Task: estimate the transition-state theory on HSE06-D3(BJ)//r²SCAN+rVV10 result for the reaction O-H* + EtI → O-C2H5* + HI (EtI = iodoethane) on methylated a-SiO$_{2}$ (SiOCH model) with 2.8 Si-CH$_{3}$ and 1.4 OH per nm² (1.45 nm² periodic slab, gas held at 10 Pa) (remark: r2SCAN+rVV10 missed its lab check on sticking probabilities; one patch of a glass that a learned potential made; the slab may have a lower form).
Answer: log10 of the net rate per site in s⁻¹, ignoring competing reactions (150 °C) -19.3, log10 of the net rate per site in s⁻¹, ignoring competing reactions (250 °C) -15.5, log10 of the net rate per site in s⁻¹, ignoring competing reactions (350 °C) -12.9 and log10 of the net rate per site in s⁻¹, ignoring competing reactions (450 °C) -11.0

Q: What does optB88-vdW//rev-vdW-DF2 give for the surface reaction CH$_{3}$CH$_{2}$OH(ads) + Cl(ads) → CH$_{3}$CH$_{2}$O(ads) + HCl(ads) on Ru(0001) (remark: not checked against measurements)?
A: The reaction energy (each species adsorbed separately) is 1.22 eV.

Q: What does detailed balance with unit sticking on r²SCAN+rVV10//rev-vdW-DF2 give for cyclo[CH2CH2CH2CH2CH2CH2CH2CH2] adsorbed on Al-terminated θ-CuAl2(001) (remark: the same calculation in rev-vdW-DF2 missed its lab check on binding energies)?
A: The log10 of the desorption rate constant in s⁻¹ (200 °C) is 11.2, the log10 of the desorption rate constant in s⁻¹ (300 °C) is 12.0 and the log10 of the desorption rate constant in s⁻¹ (400 °C) is 12.6.

Task: estimate the ωB97M-V/SMD//B3LYP-D4 result for the aqueous cleavage of the Si-N bond of Si(NH2)2(OH)-N(SiH3)2 (a cluster model of silicon nitride) by HF with H3O⁺ (3 further explicit waters, etchant at 1 mol/L, its parts already together, associative path) (remark: this method missed its lab check).
Answer: electronic energy of the reactant complex relative to the separated reactants -93.0 kJ/mol, electronic energy of the first transition state relative to the separated reactants (Si-F forms and H transfer) -81.7 kJ/mol, electronic energy of the first intermediate relative to the separated reactants (adduct) -129.1 kJ/mol, electronic energy of the second transition state relative to the separated reactants (2 H transfers) -121.1 kJ/mol, electronic energy of the second intermediate relative to the separated reactants (adduct) -180.7 kJ/mol and electronic energy of the third transition state relative to the separated reactants (Si-O forms) -160.6 kJ/mol

Q: What does r²SCAN+rVV10 give for the reaction O-H* + AlCl3 → O-AlCl2* + HCl (first ligand exchange) on amorphous HfO$_{2}$ with 6.7 OH/nm² (in-plane supercell area 1.19 nm²) (remark: a more strongly bound state lies off this path; one patch of a glass that a learned potential made)?
A: The zero-point correction to the activation barrier (from the adsorbed state) is -0.07 eV and the zero-point correction to the adsorption energy before reaction is 0.04 eV.

Q: What does r2SCAN give for a Zn atom (bonded to 4 O; 3.17 Å from the defect) at an O vacancy holding one H (charge +1; as H on metal; the missing O was bonded to 3 In; nearest metals In at 1.9 Å, In at 2.1 Å, In at 2.1 Å, Zn at 3.2 Å and Zn at 3.4 Å) in amorphous InGaZnO4 of low density (4.75 g/cm³) (remark: not checked against measurements; a learned potential made the glass; without the cell's charged background, about 0.2 eV higher per unit of positive charge; with the core hole its sign may differ)?
A: The initial-state Zn 1s binding-energy shift (relative to its element's mean in the defect-free film) is 0.22 eV and the initial-state Zn 1s binding-energy shift (relative to the same atom without the defect) is 0.07 eV.

Q: What does r²SCAN on r²SCAN+rVV10 geometries give for the adsorbed product of the step TaCl5 → TaCl4* + Cl* on Ir(111) (clean surface) (at a coverage of 0.98/nm²) (remark: the product may have lower forms)?
A: The work function with the adsorbate is 5.19 eV.

Q: What does r2SCAN give for H at the [$\bar{1}$11] Σ13 (431) symmetric tilt grain boundary in bcc Mo (solute concentration at the boundary of 1 atom/1.01 nm²) (remark: not checked against measurements)?
A: The free-surface segregation energy from an interstitial site in bulk Mo (negative if bound) (solute left where the cleavage finds it) is -1.43 eV.

Q: What does optB88-vdW//rev-vdW-DF2 give for BH$_{3}$* → BH$_{2}$* + H* on Cu(111) (remark: not checked against measurements)?
A: The reaction energy (each species adsorbed separately) is 0.48 eV.

Task: estimate the r²SCAN+rVV10 result for the etch step (*Si)2(*SiH)Si(OH) + HF(g) → (*Si)2SiF(OH) + *SiH2 (HF breaking the Si-Si dimer bond) on Si(100) 2×1 with each dimer OH-capped on one atom and H-capped on the other, the OH-capped atoms all on the same side of the row (1.18 nm² slab cell) (remark: this method missed its lab check on barriers; a higher saddle may lie on the way; a lower path may exist).
Answer: activation barrier (from the adsorbed state) 1.83 eV, transition-state energy (relative to the separated reactants) 1.10 eV and reverse barrier 2.61 eV

Task: estimate the ωB97M-V//ωB97X-D3(BJ) result for the reaction NiCl$_{2}$(AsH$_{3}$)(g) → NiCl(AsH$_{3}$)(g) + Cl(g) (remark: not checked against measurements).
Answer: bond dissociation energy at 0 K 2.96 eV

Q: What does r2SCAN give for an In atom (bonded to 6 O; 3.84 Å from the defect) at interstitial H (charge -1; as H on metal; nearest metals Ga at 1.5 Å, In at 2.3 Å, In at 2.5 Å, In at 3.3 Å and Ga at 3.4 Å) in amorphous In-Ga oxide (In:Ga = 3:1) (remark: not checked against measurements; a learned potential made the glass; usually not the lowest form at this charge; includes a lasting rearrangement of the glass; without the cell's charged background, about 0.2 eV higher per unit of positive charge; with the core hole its sign may differ)?
A: The initial-state In 1s binding-energy shift (relative to its element's mean in the defect-free film) is -0.47 eV and the initial-state In 1s binding-energy shift (relative to the same atom without the defect) is -0.05 eV.

Task: estimate the PBEsol ΔSCF on r²SCAN+rVV10 geometries result for a C atom (in CH5InN; bonded to 3 H and In) of the adsorbed product of the step N-InMe2* + NH3 → N-InMe(NH2)* + CH4 (earlier: InMe3 binds at N-H and loses Me as CH4) on β-Si$_{3}$N$_{4}$(0001) surface with 6.0 NH$_{2}$ and 6.0 NH groups per nm² (at a coverage of 0.67/nm²) (remark: not checked against measurements; the product may have lower forms).
Answer: core-level C 1s binding-energy shift (relative to C bonded to 3 H and In in gaseous InMe3) -1.64 eV

Q: What does RPBE on r²SCAN+rVV10 geometries give for a shorted ferroelectric capacitor with P4mm PbTiO$_{3}$(001) meeting the terminal Co plane of CoAl(001) at both interfaces (t$_{FE}$ = 17 cation layers, PbO-terminated, CoAl (CsCl type) strained to the FE lattice, sharp interfaces, single domain) (remark: not checked against measurements; sensitive to spin; carriers spilled into the film in r2SCAN+rVV10, so barriers and fields reflect a pinned band edge, not the interface)?
A: The out-of-plane electric field in the film (negative if it opposes the polarization) is -2.3 MV/cm.

Task: estimate the ωB97X-D3(BJ) result for gaseous LuO (name: lutetium monoxide).
Answer: Lu-O distance 1.778 Å

Q: What does HSE06 give for the point defect V$_\text{Zr}$ in monoclinic ZrO$_{2}$ [P2$_{1}$/c] (charge -3, spin 1/2, about C1 symmetry, nucleus: Zr with 7 O at 2.07 to 2.25 Å, 3.2 Å from the atom with the most spin) (remark: this charge is never the stable one; the isotropic part is numerically unsure by about 3 MHz; the isotropic part lacks core polarization)?
A: The isotropic ⁹¹Zr hyperfine coupling a is 2.13 MHz.

Task: estimate the harmonic transition-state theory on r²SCAN+rVV10//rev-vdW-DF2 result for COH* → OH* + C* on Al-terminated γ-TiAl(110) (remark: the same calculation in rev-vdW-DF2 missed its lab check on barriers; the slab's lower magnetic state isn't used).
Answer: log10 of the forward rate constant in s⁻¹ (200 °C) 12.1, log10 of the forward rate constant in s⁻¹ (300 °C) 12.2, log10 of the forward rate constant in s⁻¹ (400 °C) 12.3 and log10 of the backward rate constant in s⁻¹ (300 °C, per site at unit coverages) -2.4

Task: estimate the r2SCAN result for Al-doped β-Ga$_{2}$O$_{3}$ (C2/m, 8.33% of Ga sites substituted, 3.2×10²¹ cm⁻³) (ordered neutral dopants, site CN = 6 (O neighbors), undoped-host lattice (r2SCAN), site sym. m, w/o SOC) (remark: not checked against measurements; another form is close in energy, and other methods may prefer it).
Answer: number of free carriers per dopant in the host's bands 0.00

Q: What does r²SCAN on r²SCAN+rVV10 geometries give for a C atom (bonded to H and 2 C; C-C 1.39 to 1.40 Å) of intact adsorbed ZrCp(NMe2)3 on bare α-Al2O3(0001) (coverage 0.73 per nm²) (remark: partly dissociated, with a bond stretched by over 18%; at best metastable, as a reacted form is lower)?
A: The Bader charge of C (ground state) is -0.10 e, the Bader charge of C (with the core hole, counting its charge) is -1.23 e and the adsorbate's gain of Bader electrons with the core hole (which overstates the charge transfer) is 0.14.

Q: What does HSE06 give for monoclinic La$_{2}$C$_{2}$Cl [C2/c] (r2SCAN-optimized geometry with lattice parameters b < c < a)?
A: The product ρλ of resistivity and mean free path (constant mean free path, from the conductivity's mean over directions) is 41.5 ×10⁻¹⁶ Ω m².

Q: What does ωB97M-V/SMD//B3LYP-D4 with no outer waters give for [Co(NH$_{3}$)(OH)(H$_{2}$O)$_{4}$]2+ in water (oct., spin mult. 1)?
A: The intrinsic atomic orbital charge on Co is 1.45 e, the intrinsic atomic orbital charge on the ammonia ligand is 0.34 e, the mean intrinsic atomic orbital charge per water ligand is 0.19 e, the intrinsic atomic orbital charge on the hydroxide ligand is -0.54 e and the intrinsic atomic orbital charge on the most positive H is 0.449 e.

Q: What does HSE06 on r²SCAN+rVV10 geometries give for wz-AlN with In on 25% of all cation sites, ordered into alternate cation layers along c (relaxed lattice, Al$_{36}$In$_{12}$N$_{48}$ simulation cell) (remark: this method missed its lab check)?
A: The calculated band gap (counting any defect levels) is 3.30 eV.

Q: What does r2SCAN give for the point defect V$_\text{Nb}$ in hexagonal NbSi$_{2}$ [P6$_{2}$22] (remark: this method missed its lab check on diffusion in compounds; a lower path may exist)?
A: The migration barrier (in the basal plane) is 4.73 eV, the activation energy of diffusion, formation plus migration (in the basal plane, stoichiometric crystal at 300 °C) is 7.14 eV, the migration barrier (along c) is 4.73 eV and the activation energy of diffusion, formation plus migration (along c, stoichiometric crystal at 300 °C) is 7.14 eV.

Task: estimate the HSE06 (relaxed in HSE06) result for interstitial H in amorphous In-Zn-O with an In/Zn atomic ratio of 1/1 (number of atoms: 162, sample index: 4) (remark: a learned potential made the glass; not checked against measurements; the RPA puts such levels lower in energy; corrected for the glass's own relaxation).
Answer: transition level below conduction band (+1/-1, between each charge's most stable site, counting only the hydride at -1) -1.19 eV and transition level below conduction band (+1/-1, between each charge's most stable site) -0.71 eV

Q: What does HSE06//r²SCAN+rVV10 give for HCl-treated ZnO(10$\bar{1}$0) (wurtzite, bare before treatment, 0.7 molecules adsorbed per nm²) (1.34 nm² slab cell)?
A: The highest occupied level of the slab (relative to vacuum) is -6.86 eV and the lowest unoccupied level of the slab (relative to vacuum) is -4.30 eV.

Q: What does RPBE//rev-vdW-DF2 give for OH adlayer/ε-TaN(10$\bar{1}$1) (N-terminated) (slab cell with a surface area of 1.12 nm²) (remark: not checked against measurements; the surface itself rearranges; at best metastable in rev-vdW-DF2; a forced packing, past saturation)?
A: The mean formation energy per adsorbate (14.3 per nm², against H2O(g) and H2(g)) is -0.38 eV.

In experiments on Mo8O23 (P2/c), the formation enthalpy is -1.9471 eV/atom (298 K).
Q: What does r²SCAN+rVV10//rev-vdW-DF2 give for monoclinic Mo$_{8}$O$_{23}$ [P2/c] (remark: not checked against measurements)?
A: The formation energy is -2.11 eV per atom.

Q: What does rev-vdW-DF2//r²SCAN+rVV10 give for the reaction HCl(g) → Cl(surface) + 1/2 H2(g) on initially bare RuAl(110), after adsorbing 12.0 Cl per nm² (1.00 nm² cell) (remark: r2SCAN+rVV10 missed its lab check; a rebuilt layer, which a real surface needn't reach; r2SCAN+rVV10's magnetism here may be an artefact)?
A: The mean reaction energy (from zero up to this coverage) is -1.04 eV.

Task: estimate the ωB97M-V/SMD//B3LYP-D4 with no outer waters result for [ZrF$_{6}$]2- (solvent: water) (oct., spin mult. 1).
Answer: intrinsic atomic orbital charge on Zr 1.86 e and mean intrinsic atomic orbital charge per F ligand -0.64 e

Task: estimate the r²SCAN+rVV10 result for the etch step HCl(g) → Cl (on 1 Ti) + H (on 1 O) (HCl splitting its H-Cl bond, starting over Ti and O) on pristine anatase TiO$_{2}$(101) (1.16 nm² slab cell) (remark: not checked against measurements).
Answer: activation barrier (from the adsorbed state) 0.02 eV, transition-state energy (relative to the separated reactants) -0.56 eV and reverse barrier 0.51 eV

Q: What does binary-encounter-Bethe (BEB) theory on Hartree-Fock orbitals with an ωB97M-V threshold give for gaseous Ru(OAc)2 (name: bis(acetato)ruthenium) (remark: not checked against measurements; Hartree-Fock's electronic state may differ from DFT's)?
A: The total electron-impact ionization cross section at 70 eV is 17.7 Å², the total electron-impact ionization cross section at 100 eV is 18.1 Å², the total electron-impact ionization cross section at 200 eV is 15.4 Å², the total electron-impact ionization cross section at 500 eV is 9.58 Å² and the total electron-impact ionization cross section at 1000 eV is 5.94 Å².

Q: What does optB88-vdW give for clean C54-TiSi$_{2}$(001) with adsorbed Br$_{2}$ (coverage 0.64 per nm², reacted: split into 2 × Br (on Ti), 1 Br-Br bond opened) (remark: not checked against measurements; the thin slab distorts; the surface is metastable, as it has a lower form)?
A: The reactive adsorption energy from the gas (negative if exothermic) is -5.13 eV.